Task: estimate the PBEsol result for rhombohedral K2MgC2O6 (R-3m, #166).
Answer: V/N 12.0 Å3/atom